Computed values

[r2SCAN+rVV10] alpha-As2Te3 (C2/m), Co on As's site, on the 4i site with 6 Te neighbours at a mean 2.88 Å: nearest-neighbour Co–Te distance, charge state 0 = 2.54 Å, distance of the Co atom from the lattice site, charge 0 = 0.14 Å